Computed values

We ran DFT-r2SCAN on GeMoO4 (I41md) and found that its density is 6.194 g cm⁻³, its average nearest-neighbour interatomic distance is 1.909 angstrom, its cell length a is 6.395 angstrom, its lattice parameter c is 6.098 angstrom and its average distance from Ge to its 6 nearest neighbors is 1.916 angstrom.

When SnHfO4 (Pmn21) is calculated with DFT-r2SCAN (remark: doubtful: two programs disagree under PBEsol), the average κL at 300 K (isotopically pure) is 22.96 W/mK.

We ran PBEsol+DMFT on CoNiAs (P4/nmm) and found that its maximum long-time d-shell magnetic moment in the paramagnetic phase is 0.080 Bohr magnetons, its largest instantaneous d-electron local moment is 1.392 Bohr magnetons and its m*/m_band is 1.438.

We ran DFT-r2SCAN on Gd3Pd5RhIn3 (Imm2) and found that its mean atomic volume is 19 Å³/atom.

We ran r2SCAN+rVV10 on MoTlOCl4 (C2) and found that its highest spin moment of any atom is 0.467 Bohr magnetons.

We ran DFT-PBEsol on Zn2CdS2Se (P3m1) and found that its electronic DOS in a window of about ±0.2 eV centered on the Fermi energy is 0.185 states/eV per atom.

When RbCN (Pmmn) is calculated with vdW-DF-cx, the Debye temperature from elastic constants is 164.4 K.

We ran DFT-PBEsol on ZnAgIn (P4/nmm) and found that its lowest zone-centre optic mode frequency (negative when imaginary) is 45.87 cm⁻¹.

We ran DFT-r2SCAN on Hf2ZrN4 (C2/m) (remark: doubtful) and found that its one-third of the trace of the high-frequency dielectric tensor is 8.816 and its directionally averaged long-wavelength refractive index is 2.969.

When MoIr3 (Pm-3m) is calculated with DFT-r2SCAN, the bulk modulus is 362 GPa.

When VRu2Zn (P4/mmm) is calculated with DFT-r2SCAN, the lowest zone-centre optic mode frequency (negative when imaginary) is 89.35 cm⁻¹.

When InGa2Sb3 (I-4m2) is calculated with SCAN+rVV10, the mean atomic volume is 30 Å³/atom.

When Fe2Ni3Ag (P4/mmm) is calculated with DFT-r2SCAN (remark: doubtful: it relaxed to a cell whose proportions differ from the given one's by over 8%), the net magnetization is 1.4 μ_B/atom.

We ran EV93 on RbCsTl2BrCl3 (Pm) and found that its computed Eg is 3.9 eV.

We ran DFT-HSE06 on Ca6SnO8 (Fm-3m) (lattice fixed to that of Cd6SnO8) and found that its computed direct band gap is 5.132 eV.

We ran RPA@r2SCAN on Cu3Ag (P-6m2) and found that its enthalpy of formation is 0.1 eV/atom.